short-circuited TiN(111)/Hf0.5Zr0.5O2(001)/TiN(111) capacitor with a polar Pca2_1 film and Ti-terminated electrodes, 8 cation planes thick, ordered alloy, rock-salt TiN strained to fit the film, abrupt single-domain model, polarization counted from cubic fluorite, with 1/6 O added for each outermost cation at its top interface, at the bottom electrode
functional: LDA on r²SCAN+rVV10 geometries
remark: the same calculation in r2SCAN+rVV10 missed its lab check; sensitive to spin; includes any change in the interface's bonding
change in the electron barrier on polarization switching (pointing away from the electrode minus toward it): 0.45 eV

clean Ru(0001) surface, O atom (bonded to C and Ru; O-C 1.27 Å, O-Ru 2.05 Å) of intact adsorbed Ru(acac)3, at a coverage of 0.63/nm²
functional: r²SCAN on r²SCAN+rVV10 geometries
remark: partly dissociated, with a bond stretched by over 18%; a charge-transfer final state, so the main line may lie higher
Bader charge of O (with the core hole, counting its charge): -0.71 e
adsorbate's gain of Bader electrons with the core hole (which overstates the charge transfer): 0.93

H transfer to the surface (Ni(CH2CHCH2)2* → Ni(CH2CHCH2)(CH2CHCH)* + H*) on the Si-terminated NiSi2(111) slab with a preadsorbed Ni layer of 15.6 atoms nm⁻², periodic surface cell of 1.15 square nanometres
functional: harmonic transition-state theory on optB88-vdW//rev-vdW-DF2
remark: the same calculation in rev-vdW-DF2 missed its lab check on clean surfaces' barriers; the barrier may be too low, as DFT didn't follow the whole path; may be too fast, as any rise to the separated fragments isn't counted
log10 of the reaction probability per collision from the gas (300 °C): 0.0

amorphous oxide with a metal composition of In:Ga:Zn = 2:1:3, H atom (of a hydroxyl; nearest O at 1.004 and 1.56 Å; its O has Zn at 1.97 Å (which has 4 O), In at 2.14 Å (6 O)) at interstitial H (charge -1; as a hydroxyl; nearest metals Zn at 2.3 Å, In at 2.5 Å, Zn at 2.6 Å, In at 2.8 Å and In at 2.8 Å)
functional: r²SCAN
remark: such values missed their lab check, which had only other elements; a learned potential made the glass; it may ionize in a larger cell; metals trap two of the electrons, and in HSE06 such forms are almost never as stable as charge +1
quadrupole coupling C_Q of ²H: 0.180 MHz
field-gradient asymmetry η: 0.14

ZnInGaO4 (space group R3m), Pb atom occupying a Zn lattice site, ordered structure, charge state +2, phonon-carrier scattering neglected, directionally averaged
functional: HSE06 (partly with r²SCAN force constants) + T-matrix and Boltzmann transport
remark: the same calculation in r2SCAN missed its lab check on dopants that give free carriers; the defect's scattering is probably a little low; the real, disordered material conducts heat much less well
threshold defect concentration (lowering the lattice thermal conductivity at 300 K by 10%): 1.5e+19 cm⁻³
threshold defect concentration (lowering the lattice thermal conductivity at 300 K by 50%): 3.6e+20 cm⁻³

reaction Zr(N(CH3)2)3Cp(g) + 3 SiH2I2(g) → ZrSi2(s) + CpH(g) + SiI4(g) + 3 CH3NCH2(g) + 3 H2(g) + 2 HI(g)
functional: r²SCAN+rVV10//rev-vdW-DF2
remark: this method missed its lab check, putting depositions too far uphill
electronic reaction energy: 5.84 eV
reaction free energy with each gas at 1 bar (200 °C): 1.58 eV
reaction free energy with each gas at 1 bar (300 °C): 0.82 eV
reaction free energy with each gas at 1 bar (400 °C): 0.05 eV

RuSi (space group Pm-3m), Nb diffusing by the vacancy mechanism, substituting for Si, as a complex with a vacant Si site
functional: r²SCAN
Bader charge of Nb (in the lowest state): 1.43 e
magnetic moment of Nb (in the lowest state): 0 μB
relaxation volume (in the lowest state): 1.2 Å³
shortest Nb-Ru distance (in the lowest state): 2.54 Å
shortest Nb-Si distance (in the lowest state): 2.91 Å

w-AlN, Zr atom occupying an Al lattice site, defects with charge -1 and 2 unpaired electrons, no phonon scattering by free carriers, mean over crystal directions
functional: HSE06 (partly with r²SCAN force constants) + T-matrix and Boltzmann transport
remark: the same calculation in r2SCAN missed its lab check on dopants that give free carriers; the defect's scattering is probably a little low; leaves out scattering by the defect's spin or reorientation; from a small supercell, whose images affect the defect strongly
threshold defect concentration (lowering the lattice thermal conductivity at 300 K by 10%): 2.1e+18 cm⁻³
threshold defect concentration (lowering the lattice thermal conductivity at 300 K by 50%): 3.7e+19 cm⁻³

amorphous In-Ga oxide (In:Ga = 3:1), In atom (neighbours O at 2.09, 2.10, 2.11, 2.14, 2.19 and 2.63 Å; nearest metal In at 3.22 Å; 3.15 Å from the defect) at interstitial H (charge +1; as a hydroxyl; nearest metals Ga at 2.5 Å, In at 2.5 Å, In at 2.6 Å, In at 2.6 Å and In at 3.1 Å)
functional: HSE06 ΔSCF on r²SCAN geometries
remark: not checked against measurements; a learned potential made the glass; without the cell's charged background, about 0.2 eV higher per unit of positive charge
core-level In 3d binding-energy shift (relative to its element's mean in the defect-free film): 0.04 eV

thermal ALD of Rh on Rh(211) from Rh(cod)Cp, then O3, doses: 10 Pa for 2 s then 100 Pa for 10 s, with 5 s purges, cod: 1,5-cyclooctadiene
functional: a mean-field microkinetic model on r²SCAN+rVV10//rev-vdW-DF2 (worse than guessing on published processes)
remark: this model missed its lab check; depends on steps whose barriers are unknown; every site acts as a step edge in the model; the precursor already loosens a ligand as it lands; the model has no sink for the precursor's carbon, so any that stays limits growth; crowding rests on a rough rule; saturation is unsure, as dense layers rebuild the surface; the slab's lower magnetic state isn't used
lowest temperature of the ALD window (scanned from 50 to 400 °C): 200 °C

hydroxylated α-cristobalite SiO2(101) (single silanols, 4.9 OH/nm²), those unreacted O-H bonds that were held in place (5 per cell) around the step O-MoCl4* + N2H4 → O-MoCl3(NHNH2)* + HCl (earlier: MoCl5 binds at O-H and loses Cl as HCl), slab model with a cell area of 1.6 nm²
functional: finite-field PBEsol
remark: not checked against measurements; the product may have lower forms; each bond is taken as a local mode
summed infrared intensity of their stretches (after the step, field normal to the surface): 50 km/mol

the gas-phase ion-pair formation e⁻ + Mg(NHMe)(NEtMe) → Mg(NHMe)⁻ + NEtMe⁺ (rearranged) + e⁻
functional: r²SCAN-D4//ωB97X-D3(BJ)
remark: not checked against measurements
thermochemical threshold energy at 0 K: 7.07 eV

alpha-Al2O3 (space group R-3c), Y atom occupying an Al lattice site adjacent to a vacancy on the Al sublattice, charge 0, spin 1/2, about C1 symmetry, nucleus: Al with 6 O at 1.86 to 1.94 Å, 1.89 Å from the atom with the most spin
functional: DD-PBE0 on HSE06 geometries
remark: a lower, rearranged state exists
quadrupole coupling eQVzz/h of ²⁷Al: -3.82 MHz
net spin on the atom (in its Voronoi cell): -0.005 electrons

ScF3(100) surface at a six-coordinate site, reaction Sc* + 3 F* + 2 NH3(g) → Sc vacancy + ScF3(NH3)2(g) at a top Sc atom (originally bonded to 6 F), in-plane supercell area: 1.62 nm2
functional: RPBE//r²SCAN+rVV10
remark: not checked against measurements; includes a rearrangement of the surface; the vacancy's form may be peculiar to r2SCAN+rVV10
overall reaction energy per atom removed: 2.24 eV

Mn_3/RuO2(110) (clean surface)
functional: GGA-PBEsol
remark: the slab's magnetism may be an artefact; the same calculation in r2SCAN+rVV10 missed its lab check; reactions weren't searched for, so a lower one may exist
energy of a form that breaks surface bonds, relative to the lowest intact form: -0.73 eV

pseudomorphic Al0.25Ga0.75N on GaN(0001), Ga atom (bonded to 3 N at 1.93 to 1.94 Å; 2.0 Å from the defect's centre; 1.6 Å into the Al0.25Ga0.75N from the interface at the Ga face (0001) of GaN) at an N vacancy (charge +1; 1.0 Å into the Al0.25Ga0.75N from the interface at the Ga face (0001) of GaN) in a stack
functional: r²SCAN ΔSCF on HSE06 geometries
remark: atoms' shifts narrowly missed their lab check; one small model of the interface; the alloy is an ordered stand-in; includes this model's interface dipole
core-level Ga 2p binding-energy shift (relative to the mean line inside the GaN without the defect): 0.67 eV

one Nb adatom on free-standing monolayer 1H-MoS2 with three vacant S columns around one ring
functional: r²SCAN+rVV10
remark: this method missed its lab check
binding energy (at its deepest site, against the free atom, positive if bound): 7.04 eV
energy relative to the free atom (at the transition state for passing through): -4.65 eV
energy relative to bulk Nb (at its deepest site): -0.27 eV
energy relative to bulk Nb (at the transition state for passing through): 2.12 eV
energy relative to an adatom on the pristine sheet (at its deepest site): -4.38 eV
energy relative to an adatom on the pristine sheet (at the transition state for passing through): -1.99 eV

extra Ni atom in borophosphosilicate glass with 3 B and 2 P per 14 Si, q = +2, ensemble mean over amorphous models, lowest-energy site in each
functional: r²SCAN
remark: the glass is a bond-switching model
Bader charge of Ni: 1.40 e
net spin moment: 2 μB

As_S-doped HfS2 (P-3m1) at 2.08% site fraction, 6.2×10²⁰ As/cm³, ordered uncharged dopants in a bulk layered crystal, r2SCAN+rVV10-optimized lattice of the undoped material, spin-orbit effects ignored
functional: TASK on r²SCAN+rVV10 geometries
remark: not checked against measurements; the valence band edge is ill-defined
mean energy of the majority-spin As p level in the valence band (above the valence band edge): -0.05 eV
bottom of the majority-spin As p level in the valence band (above the valence band edge): -0.29 eV
top of the majority-spin As p level in the valence band (above the valence band edge): 0.070 eV
filling of the majority-spin As p level in the valence band: 100 %
share on As of the majority-spin As p level in the valence band: 27 %

(0001) surface of β-Si3N4 covered with NH2 (6.0 nm⁻²) and NH (6.0 nm⁻²), reaction Al-N-H* + SiH2Cl2 → Al-N-SiH2Cl* + HCl (next cycle's ligand exchange; following N-H* + AlMe3 → N-AlMe2* + CH4 and then N-AlMe2* + NH3 → N-AlMe(NH2)* + CH4 and then N-AlMe(NH2)* + NH3 → N-Al(NH2)2* + CH4; the grafted Al is bonded to one N and two NH2 of the surface), computational cell spanning 1.50 nm^2
functional: r²SCAN+rVV10
length of the new Si-N bond in the product: 1.68 Å

BH2OC(CH3)(CHC(CH3)(O))* → acac* + BH2* on Ir(100), acac: acetylacetonate
functional: harmonic transition-state theory on rev-vdW-DF2
remark: this method missed its lab check on barriers; the barrier may be far too high, as the path may not begin at the reactant's lowest pose; a reactant or product has no intact minimum; further bonds break past the saddle
log10 of the reaction probability per collision from the gas (300 °C): 0.0

OsAl (space group Pm-3m), potassium impurity atoms dissolved, chemical-potential range limited by precipitation of the pure elements or by vacancies forming spontaneously, without other compounds as competing phases
functional: RPBE on r²SCAN geometries
remark: the same calculation in r2SCAN missed its lab check; this route is in doubt
equilibrium activation energy of diffusion by Os vacancies, from its most stable site (Os-rich): 3.53 eV
equilibrium activation energy of diffusion by Os vacancies, from its most stable site (Al-rich): 2.80 eV

amorphous In-Ga-O with In:Ga = 1:2, Ga atom (bonded to 4 O; to 5 O without the defect; 3.92 Å from the defect) at an O vacancy (charge 0; the missing O was bonded to 2 In and 1 Ga; nearest metals Ga at 1.4 Å, In at 2.1 Å, In at 2.5 Å, Ga at 2.9 Å and Ga at 3.3 Å)
functional: r²SCAN
remark: not checked against measurements; a learned potential made the glass; with the core hole its sign may differ
initial-state Ga 1s binding-energy shift (relative to its element's mean in the defect-free film): -0.01 eV
initial-state Ga 1s binding-energy shift (relative to the same atom without the defect): 0.15 eV

pre-reactive complex for the protonolysis reaction Zr(CH3O)2Cl2 + CH3OH → Zr(CH3O)3Cl + HCl in the gas phase, singlet spin state
functional: ωB97X-D3(BJ)
Zr-Cl distance (bond that the reaction breaks): 2.43 Å
Zr-Cl Mayer bond order (bond that the reaction breaks): 0.84
H-O distance (bond that the reaction breaks): 0.97 Å
H-O Mayer bond order (bond that the reaction breaks): 0.94
Zr-O distance (bond that the reaction forms): 2.34 Å
Zr-O Mayer bond order (bond that the reaction forms): 0.27